Simulation summary

Calculations on Br replacing Se (Br_Se) in rhombohedral RbLaSe2 (No. 166) (6.25% Br-doped) with HSE06 yield a computed widest DOS gap near the Fermi level EF of 2.792 eV and a computed E_gap (HOMO-LUMO) of 0.000 eV.
With PBEsol, we obtain for C replacing N (C_N) (site 1 of 7) in monoclinic Zr3Ti3NbN7 (No. 8) (1-in-21 replacement) a density of electronic states g(E) within roughly 0.4 eV on either side of the Fermi level of 0.380 states/eV per atom.
With HSE06, we obtain for the (1 0 0) facet of wurtzite-derived Mg2SbN3 (d_slab = 10.3 Å) a mean distance to the closest neighbouring atom of 1.985 Å, a separation of the film's two opposite outermost atomic planes of 8.419 Å and a shortest nearest-neighbor distance of 1.933 Å.
With r2SCAN, we obtain for the (1 0 0) facet of tetragonal Ti3Ru4Al (No. 139) (d_slab = 6.4 Å) a workfunction of 4.62 eV.
With WC, we obtain for the (10-10) facet of hexagonal NbAu2 (No. 191) (d_slab = 16.0 Å) (remark: doubtful: it includes the strain energy of another functional's geometry) a surface energy σ of 2.19 J/m2.
With PBEsol, we obtain for tetragonal TiTaRuAl5 (No. 123) a mean atomic volume of 15.1 Å³/atom.
With r2SCAN, we obtain for Ag replacing Ni (Ag_Ni) in orthorhombic nickel trialuminide (No. 62) (1-in-8 replacement) (remark: doubtful) a substitution energy E_sub of 2.22 eV.
Calculations on the (11-20) surface of CoAg (P3m1) (8.1 Å film) with r2SCAN yield a surface energy σ of 1.16 J/m2.
With r2SCAN, we obtain for trigonal PdNi2Ag3In9 (No. 156) a density of electronic states g(E) within roughly 0.4 eV on either side of the Fermi level of 0.290 states/eV per atom.
With optB86b-vdW, we obtain for tetragonal Pt5SiBi (No. 123) (remark: doubtful: the average over energy may be far from the value at the Fermi level itself, and can even change the other way) a density of electronic states g(E) within roughly 0.4 eV on either side of the Fermi level of 0.444 states/eV per atom.
With SG4, we obtain for Si replacing Ga (Si_Ga) (4-fold site) in orthorhombic Ba2CuGa3Ge4 (No. 21) (1-in-9 replacement) (remark: doubtful: it includes the strain energy of another functional's geometry) a substitution energy E_sub of 0.53 eV.
With r2SCAN, we obtain for the (0 0 1) facet of tetragonal PdNi4Cu4 (No. 139) (d_slab = 5.3 Å) a workfunction of 4.78 eV.
With r2SCAN, we obtain for a neutral Bi-site vacancy (V_Bi) in rhombohedral LaBiO3 (No. 148) (30 atoms per supercell) an average outward displacement of the defect's nearest neighbors of 0.635 Å and a maximum displacement of a host atom from its unrelaxed position of 0.857 Å.
Calculations on the (0 1 0) facet of orthorhombic ordered K0.5Na0.5C (No. 62) (d_slab = 8.2 Å) with HSE06 yield a mean distance to the closest neighbouring atom of 1.967 Å, a separation of the film's two opposite outermost atomic planes of 6.087 Å and a shortest nearest-neighbor distance of 1.253 Å.
Calculations on the (010) surface of ScHfGe4 (Amm2) (5.7 Å film) with PBEsol (remark: doubtful: the cells may differ in a second way, such as a distortion that only some of them made, so their differences needn't come from the stated change) yield a density of electronic states g(E) within roughly 0.2 eV on either side of the Fermi level of 0.727 states/eV per atom.
With vdW-DF3-opt2, we obtain for a neutral Ir-site vacancy (V_Ir) (site 2 of 2) in orthorhombic Ir2Ni (No. 62) (24 atoms per supercell) a density of electronic states g(E) within roughly 0.4 eV on either side of the Fermi level of 1.399 states/eV per atom.
With MACE-MPA-0 (machine-learned potential), we obtain for monoclinic Si4CSnGe2 (No. 8) a K0 of 69 GPa.
With HSE12s, we obtain for a (100) film of BaAuNiSn2 (approximately 9 Å thick, indexed in the ordered unit cell, with Ge on the outermost Sn sites) a workfunction of 3.76 eV.
With PBEsol, we obtain for a (100) film of LaZnGa3 (about 9 Å thick) (remark: doubtful) a density of electronic states g(E) within roughly 0.2 eV on either side of the Fermi level of 0.434 states/eV per atom.
In the lab, Al2O3 (phase not stated) shows a mean surface energy of 0.905 J/m² (face). With optB88-vdW, we obtain for the (1 0 0) facet of orthorhombic aluminum oxide (No. 36) (d_slab = 19.4 Å) (remark: doubtful: it includes the strain energy of another functional's geometry) a surface energy σ of 2.26 J/m2.
With PBEsol, we obtain for the (1 0 0) facet of tetragonal LaRh2P2 (No. 129) (d_slab = 12.5 Å) a density of electronic states g(E) within roughly 0.2 eV on either side of the Fermi level of 0.418 states/eV per atom.
Calculations on orthorhombic Ti2MoCo3Si3 (No. 38) with PET-OMat-S (machine-learned potential) yield a Hill shear modulus of 96.51 GPa, an E_VRH of 248.9 GPa, a VRH Poisson's ratio of 0.289, a polycrystalline longitudinal sound velocity of 7.080 km/s, a transverse elastic wave velocity in the polycrystal of 3.854 km/s and a Debye temperature from elastic constants of 546.4 K.
With r2SCAN, we obtain for a sheet of 1T-HfSe2 (P-3m1) (1 layer) an EA of 4.91 eV.
With WC, we obtain for orthorhombic Ti2CuAl (No. 47) a density of electronic states g(E) within roughly 0.4 eV on either side of the Fermi level of 0.911 states/eV per atom.